Computed values

## InAlP2 [#115], C on the Al site
r2SCAN with HSE06 band edges results
remark: this method missed its lab check on levels
zero-phonon energy for hole capture at a centre of charge 0: 1.25 eV
relaxation energy E_rel (hole capture, initial charge 0): 0.61 eV
avg. phonon energy (h⁺ capture at q = 0): 14 meV
lower-bound estimate of the Huang–Rhys parameter S for hole trapping in charge state 0: 42.8
classical barrier ΔE_b for non-radiative hole capture in the 0 charge state: 0.16 eV
PL FWHM (300 K, hole capture, initial charge 0): 0.43 eV

## HfSiO4 [#141], Gd on the Si site
HSE06 hybrid DFT results
remark: a charge may not be stable; not checked against measurements
ZPL position for electron capture by a center of charge 0: 5.33 eV
reorganisation energy λ for electron capture by a centre of charge 0: 1.64 eV
average phonon energy ⟨ħω⟩ for electron trapping at a defect of charge 0: 89 meV
S (Huang–Rhys, lower bound) for e⁻ capture at q = 0: 18.5
classical activation energy for non-radiative electron capture by a centre of charge 0: 2.06 eV
peak emission energy E_em for electron capture at charge 0 (if radiative): 3.68 eV

## tetragonal BaTiO3 [P4mm], Sc on Ba's site
DD-RSH-CAM results
remark: the perfect host is probably unstable at 0 K; this method missed its lab check on levels
zero-phonon energy for hole capture at a centre of charge 0: 3.68 eV
relaxation energy E_rel (hole capture, initial charge 0): 1.16 eV
avg. phonon energy (h⁺ capture at q = 0): 84 meV
lower-bound estimate of the Huang–Rhys parameter S for hole trapping in charge state 0: 13.7
classical barrier ΔE_b for non-radiative hole capture in the 0 charge state: 1.38 eV
luminescence peak if a centre of charge 0 captures a hole radiatively: 2.52 eV

## Ga3AlP4 [P-43m], Pd on Ga's site, an ordered alloy
HSE06 hybrid DFT results
ZPL position for electron capture by a center of charge 0: 1.29 eV
reorganisation energy λ for electron capture by a centre of charge 0: 0.20 eV
average phonon energy ⟨ħω⟩ for electron trapping at a defect of charge 0: 29 meV
S (Huang–Rhys, lower bound) for e⁻ capture at q = 0: 6.9
classical activation energy for non-radiative electron capture by a centre of charge 0: 1.48 eV
peak emission energy E_em for electron capture at charge 0 (if radiative): 1.09 eV

## zinc-blende ZnS [F-43m], interstitial Cr
r2SCAN with HSE06 band edges results
remark: a lower state may be missing
ZPL position for electron capture by a center of charge +2: 2.46 eV
reorganisation energy λ for electron capture by a centre of charge +2: 0.88 eV
free-to-bound emission linewidth at room temperature (electron capture in charge state +2): 0.52 eV

## wurtzite BeO [#186], Cd on the Be site
HSE06 hybrid DFT results
remark: a charge may not be stable
zero-phonon energy for hole capture at a centre of charge -1: 8.07 eV
relaxation energy E_rel (hole capture, initial charge -1): 1.26 eV
avg. phonon energy (h⁺ capture at q = -1): 97 meV
lower-bound estimate of the Huang–Rhys parameter S for hole trapping in charge state -1: 13.1
classical barrier ΔE_b for non-radiative hole capture in the -1 charge state: 9.15 eV
luminescence peak if a centre of charge -1 captures a hole radiatively: 6.80 eV